Compound  Space group  Method  Result
Cs3RbMg2Br8  P-3m1  r2SCAN+rVV10  EFG tensor eigenvalue Vzz for Rb -3.44 ×10²¹ V/m²; ηQ(Rb) 0.00; abs(CQ) for Rb 11.1 MHz; max. NQR freq. (Rb) 5.56 MHz; EFG tensor eigenvalue Vzz for Mg -1.08 ×10²¹ V/m²; ηQ(Mg) 0.00
Ba3Ga2Al3  #194  r2SCAN meta-GGA  EFG tensor eigenvalue Vzz for Ga -3.34 ×10²¹ V/m²; ηQ(Ga) 0.00; abs(CQ) for Ga 13.8 MHz; max. NQR freq. (Ga) 6.90 MHz; EFG tensor eigenvalue Vzz for Al 0.89 ×10²¹ V/m²; ηQ(Al) 0.24
LiPaZrSe4  #74  r2SCAN+rVV10  EFG tensor eigenvalue Vzz for Li -0.04 ×10²¹ V/m²; ηQ(Li) 0.81; abs(CQ) for Li 0.039 MHz; max. NQR freq. (Li) 0.022 MHz; EFG tensor eigenvalue Vzz for Zr 3.08 ×10²¹ V/m²; ηQ(Zr) 0.04
inverse perovskite Dy3InN  -  r2SCAN meta-GGA  EFG tensor eigenvalue Vzz for In 0.00 ×10²¹ V/m²; EFG tensor eigenvalue Vzz for N 0.00 ×10²¹ V/m²
NpS2Cl2  #12  r2SCAN+rVV10  EFG tensor eigenvalue Vzz for Cl -4.14 ×10²¹ V/m²; ηQ(Cl) 0.96; abs(CQ) for Cl 8.17 MHz; max. NQR freq. (Cl) 4.67 MHz
cuprous oxide  #11  r2SCAN meta-GGA  EFG tensor eigenvalue Vzz for O -8.33 ×10²¹ V/m²; ηQ(O) 0.08; abs(CQ) for O 5.16 MHz; max. NQR freq. (O) 1.55 MHz
Dy4GaSbS9  #41  r2SCAN meta-GGA  EFG tensor eigenvalue Vzz for Ga -1.89 ×10²¹ V/m²; ηQ(Ga) 0.53; abs(CQ) for Ga 7.82 MHz; max. NQR freq. (Ga) 4.09 MHz; EFG tensor eigenvalue Vzz for Sb -25.5 ×10²¹ V/m²; ηQ(Sb) 0.65
(NH4)2CO3·H2O  #62  r2SCAN+rVV10  EFG tensor eigenvalue Vzz for C 3.07 ×10²¹ V/m²; ηQ(C) 0.04
Fr2RbAmCl6  Fm-3m  r2SCAN+rVV10  EFG tensor eigenvalue Vzz for Fr -0.70 ×10²¹ V/m²; ηQ(Fr) 0.00; EFG tensor eigenvalue Vzz for Rb 0.33 ×10²¹ V/m²; ηQ(Rb) 0.00; abs(CQ) for Rb 1.08 MHz; max. NQR freq. (Rb) 0.540 MHz
Mg5Ag2In  #140  r2SCAN meta-GGA  EFG tensor eigenvalue Vzz for Ag -6.42 ×10²¹ V/m²; ηQ(Ag) 0.05; EFG tensor eigenvalue Vzz for In 5.79 ×10²¹ V/m²; ηQ(In) 0.00; abs(CQ) for In 108 MHz; max. NQR freq. (In) 18.0 MHz
NbWFe4  #164  r2SCAN meta-GGA  EFG tensor eigenvalue Vzz for Nb -2.81 ×10²¹ V/m²; ηQ(Nb) 0.00; abs(CQ) for Nb 21.7 MHz; max. NQR freq. (Nb) 3.62 MHz; EFG tensor eigenvalue Vzz for W -1.37 ×10²¹ V/m²; ηQ(W) 0.00
Cs2LiScBi2  #72  r2SCAN+rVV10  EFG tensor eigenvalue Vzz for Cs -0.76 ×10²¹ V/m²; ηQ(Cs) 0.78; abs(CQ) for Cs 0.063 MHz; max. NQR freq. (Cs) 0.013 MHz; EFG tensor eigenvalue Vzz for Li 0.076 ×10²¹ V/m²; ηQ(Li) 0.71